DFT results

W (110), bare, reaction MoCl5 → MoCl4* + Cl* at a full inhibitor layer of butylsilane (bound by SiH3(nBu) → SiC4H11* + ½ H2; 4.7 per nm²), cell footprint 1.48 nm², gas pressure set to 10 Pa | transition-state theory on optB88-vdW//r2SCAN+rVV10 (remark: not checked against measurements; from a constrained structure, not a true saddle; other bonds change too; the adsorbed precursor is ionized, so this holds only at about one per cell; the inhibitors move aside, over an unknown barrier; the top is only an upper limit; the top may be a constrained point on the way into the layer; with estimated vibrations) | log10 of the site-normalized net reaction rate in s⁻¹ at 250 °C, with competing channels neglected 0.8 | log10 of the site-normalized net reaction rate in s⁻¹ at 400 °C, with competing channels neglected 0.4 | log10 of the site-normalized net reaction rate in s⁻¹ at 550 °C, with competing channels neglected -1.3